Computed values

r2SCAN meta-GGA run on triclinic FeGeSi30(011) slab (P1), non-spin-polarized finished: surface energy γ = 1.47 J/m2
HSE06 hybrid DFT run on triclinic ReTa3CuBi11O28 (P1) finished: formation energy from the elements = -1.58 eV/atom
r2SCAN meta-GGA run on orthorhombic ReTi5Mg2N8 (Immm) finished: bulk modulus = 268 GPa
DFT-LDA run on trigonal Ta6Ag2N5 (P-3m1) finished: modulus of rigidity = 104 GPa, elastic modulus (E) = 277 GPa
r2SCAN meta-GGA run on hexagonal Ta5B2C4 (P-6m2) finished: bulk modulus = 333 GPa
r2SCAN meta-GGA run on Y5Ni2Br2 (I4/mcm) finished: formation energy from the elements = -0.65 eV/atom
r2SCAN meta-GGA run on Ir28Zn28B (P3) finished: magnetic moment per atom = 0.00 Bohr magnetons per atom
r2SCAN meta-GGA run on orthorhombic sodium disilicate (Na2Si2O5) (Aem2) finished: formation energy from the elements = -2.71 eV/atom; vs measured: Na2Si2O5 (monoclinic, P21/c): formation enthalpy -2473.6 kJ/mol (298 K)
r2SCAN meta-GGA run on TiTa3O6 (R-3) finished: atomic volume = 13.0 Å3/atom
HSE06 hybrid DFT run on trigonal Sn2Rh2Mg (P-3m1) finished: atomic volume = 18.4 Å3/atom
r2SCAN meta-GGA run on orthorhombic ZnPd3NiBa5 (Cmc21) finished: atomic volume = 31.6 Å3/atom
r2SCAN meta-GGA run on tetragonal Ba2NaKB12Se2 (I-4m2) finished: atomic volume = 15.1 Å3/atom
r2SCAN+U run on monoclinic strontium molybdate(IV) (SrMoO3) (C2/m) finished: maximum local magnetic moment = 1.02 μB, spontaneous magnetization = 0.00 T, min(E_non-FM) − E_FM = -104 meV per magnetic atom
r2SCAN+rVV10 run on triclinic AlGaZnTeSe3 (P1) finished: modulus of rigidity = 26 GPa, elastic modulus (E) = 66 GPa
r2SCAN meta-GGA run on cubic GaAgSc2 (Fm-3m) finished: formation energy from the elements = -0.49 eV/atom
r2SCAN meta-GGA run on WRe5Ga6Si6 (Pmm2) finished: calculated band gap = 0.00 eV
r2SCANh run on monoclinic Ag24CAs7HS31 (Cm) finished: crystal density = 4.80 g/cm3, formation energy with respect to competing phases = 26 meV atom⁻¹
SCAN run on orthorhombic ordered MgSe0.5S0.5 (Pnma) finished: calculated E_g^dir = 3.25 eV
r2SCAN meta-GGA run on tetragonal PdBaBN (P4/nmm) finished: magnetic moment per atom = 0.00 Bohr magnetons per atom
r2SCAN meta-GGA run on orthorhombic InCdLiI4 (Pnma) finished: formation energy from the elements = -0.84 eV/atom
DFT (PBEsol) run on hexagonal InHf3B5 (P-6m2) finished: atomic volume = 11.8 Å3/atom
r2SCAN meta-GGA run on Ti3Pt2Au2C2 (R-3m) finished: bulk modulus = 190 GPa
the study of doping limits (r2SCAN, against HSE06's band edges) run on monoclinic CdLi6Ge3Te2Se4S4 (C2) finished: E_pin(p-type) − E_VBM = 1.04 eV, n-type Fermi-level limit below E_C = 1.07 eV
DD-RSH-CAM with spin-orbit coupling run on monoclinic CuBiO2 (C2/c) finished: calculated minimum direct energy gap less the fundamental gap with the dielectric-dependent range-separated hybrid DD-RSH-CAM = 0.53 eV